Computed values

fcc titanium was studied in PET-OMAD-S (machine-learned potential), where its elastic constant C11 equals 87.37 GPa, its elastic constant C12 equals 103.5 GPa and its elastic constant C44 equals 50.33 GPa.
Within PET-OMAD-S (machine-learned potential), RbCuTiN₂ in P4̄m2, No. 115 is found to have an elastic constant C11 of 182.0 GPa, an elastic constant C12 of 88.30 GPa, an elastic constant C13 of 26.39 GPa, an elastic constant C33 of 123.1 GPa and an elastic constant C44 of -12.39 GPa.
KLiS₂ in P6₃/mmc, No. 194 was studied in SevenNet-0 (machine-learned potential), where its elastic constant C11 equals 36.17 GPa, its elastic constant C12 equals 14.07 GPa, its elastic constant C13 equals 14.13 GPa, its elastic constant C33 equals 54.50 GPa and its elastic constant C44 equals -43.84 GPa.
Within MACE-MPA-0 (machine-learned potential), Cd7Sb in P4/mmm is found to have an elastic constant C11 of 55.25 GPa, an elastic constant C12 of 36.38 GPa, an elastic constant C13 of 36.03 GPa, an elastic constant C33 of 56.49 GPa and an elastic constant C44 of -4.54 GPa.